Calculated properties

CHGNet 0.3.0 (machine-learned potential) predicts that SrCd2O3 (Cmmm, no. 65) has a lowest zone-centre optic mode frequency (negative when imaginary) of -241.7 cm⁻¹.

BEEF-vdW gives Al2S2Se (Imm2, no. 44) a lowest zone-centre optic mode frequency (negative when imaginary) of 60.77 cm⁻¹.